First-principles data

reaction Al(EtCp)(CH3)* → Al(EtCp)* + CH3* on Al/Ir-terminated IrAl(110) by harmonic transition-state theory on optB88-vdW//rev-vdW-DF2 (remark: the same calculation in rev-vdW-DF2 missed its lab check on barriers; close to its periodic image, so may depend on the cell's size; a lower path, on which other bonds change too, may exist; a much lower path may exist) -> log10(k_f/s⁻¹) at 200 °C -7.8, log10(k_f/s⁻¹) at 300 °C -4.4, log10(k_f/s⁻¹) at 400 °C -2.1, log10 of the site-normalized backward rate constant in s⁻¹ at unit coverages, 300 °C -3.9